First-principles data

crystal & space group & system & functional & remark & relative energy of the solute on a step-edge Cu lattice site [eV] & E$_{site}$ (solute replacing top-layer Cu at the step foot) [eV] & relative energy of the adatom-on-terrace configuration (additional Cu atom taken at the bulk energy per atom) [eV] \\
\hline
Cu & Fm-3m & solute Co on the (100) surface, unreconstructed, with the step along [011], on the vicinal (9 -1 1) surface with terraces 11.4 Å wide, one Co per 7.6 Å of step, relative to Co in place of a top-layer Cu atom in the terrace's middle & RPBE on rescaled PBEsol geometries & not checked against measurements & 0.10 & -0.09 & 0.92 \\